DFT results

an O vacancy close to the interface between SiO₂ and 4H-SiC(112̄0) (d = 4.7 Å from interface 2 into a-SiO₂, local coordination 2 × Si) was studied in r2SCAN (remark: one site in one model; one charge is only metastable; the same calculation in HSE06 missed its lab check), where its transition level above valence band of 4H-SiC (+1/0) equals -0.31 eV.